First-principles data

With r2SCAN, we obtain for an interstitial Au atom in YAl3N4 (space group Cm) a volume occupied by a single inserted Au atom of 28.2 Å3 and a M_tot(host cell + one Au atom) − M_tot(host cell) of 1 μ_B.